With r2SCAN+U, we obtain for monoclinic silver nickel cobalt oxide (AgNiCo3O8) [#12] (remark: the magnetic order is undecided) a net moment of 0.0 μB per atom.
Calculations on monoclinic Tl4SnSBr4 [#6] with r2SCAN+rVV10 yield an energy of formation of -0.8 eV per atom.
With HSE, we obtain for tetragonal ordered Cs1.5Na1.5Sb [#115] a computed band gap of 0.8 eV.
With r2SCAN+U, we obtain for triclinic thallium barium iron oxide (Tl2Ba3Fe3O12) [#1] a computed least direct gap of 0.69 eV.
With r²SCAN, we obtain for rhombohedral Y5Hf2C2N5 [#166] (NSP calculation) an energy of formation of -1.6 eV per atom.
Calculations on hexagonal sodium beryllium phosphide (NaBeP) [#187] with r2SCAN+rVV10 yield an energy of formation of -0.6 eV per atom.
With r²SCAN, we obtain for trigonal calcium beryllium oxide (CaBeO2) [#152] a shear modulus of 86.2 GPa and a Young's modulus of 216 GPa.
With an independent-particle absorption spectrum (r2SCAN+U, shifted to HSE06's gap), we obtain for monoclinic barium manganese palladium oxide (Ba8Mn13Pd3O40) [#10] (gap: HSE06, wavelength: 589, thickness: 500) a computed height of the onset of absorption above the band gap of 0.63 eV, a refractive index at 589 nm of 2.41 and a birefringence at 589 nm of 0.246.
Calculations on tetragonal calcium cobalt antimonide (CaCo2Sb2) [#139] with r²SCAN yield an energy of formation of -0.3 eV per atom.
With r²SCAN, we obtain for hexagonal Laves phase TaV2 a density of 10.50 g/cm³, an energy above competing phases of -70 meV/atom, a cohesive energy of 5.90 eV/atom and a states at Fermi level of 0.75 per eV per atom.
Calculations on monoclinic LaSbO3 [#14] with r2SCAN+rVV10 yield a net moment of 0.0 μB per atom.
Calculations on Li2CoCl4 [Cmmm] with r2SCAN+rVV10 yield an energy of formation of -1.7 eV per atom.
With r2SCAN+U, we obtain for monoclinic manganese iron fluoride (MnFeF6) [#5] a largest atomic moment of 4.04 μB, a magnetisation of 0.00 T and a lead of parallel spins over the best other order of -62 meV per magnetic atom.
Calculations on Ge2SbTe2 [R3m] with r2SCAN+D4 yield an energy of formation of 0.0 eV per atom.
Calculations on trigonal mercury tantalum oxide (HgTa2O6) [#162] with HSE yield an energy of formation of -2.3 eV per atom.
With r2SCAN+U, we obtain for orthorhombic strontium manganese oxide (SrMnO2) [#62] an energy of formation of -2.5 eV per atom.